Calculated properties

crystal, symmetry, system, theory, work function [eV]
IrSb₃Th(211), Pbcm, -, r²SCAN, 4.1
AgTe₃(112̄6), R3̄m, -, r2SCAN+rVV10, 4.8
BaPd3Sb4, Cmcm, (011) surface, r²SCAN, 4.0
Ta3Ge, Cmcm, (010) surface, GGA-PBEsol, 4.0
BaTaO3, Pm-3m, "(100) surface, another cut", r²SCAN, 1.9
N₁₀Sc₉Zn(011̄7), P3̄m1, -, r²SCAN, 4.4
LiAuZn2, Fm-3m, (331) surface, r²SCAN, 3.9
Au₃Hg(101̄0), P6₃/mmc, -, r²SCAN, 4.8